Simulation summary

Si: the Si(001) surface with 1 B, 2 Cl and 2 H added, structure dfc5cd; r2SCAN; E_rel (start = 0) 0.05 eV